Calculated properties

clean β-Si₃N₄(0001) slab, surface N atom (bonded to H and 2 Si; 0.4 Å below the adsorbate-free surface's top heavy atom; one of 2 alike) beside reacted SiH2(NHtBu)2 (split into C8H19N2Si (on N and Si), H (on Si) and 2 × H (on N)), surface coverage 0.67 nm⁻² | r2SCAN on r2SCAN+rVV10 geometries (remark: the surface is metastable, as it has a lower form; other products may be lower) | ground-state Bader charge of N -2.00 e | Bader charge on N in the core-hole state, including the charge of the hole -1.62 e | spread of initial-state N 1s binding-energy shifts over like sites (maximum minus minimum) 0.19 eV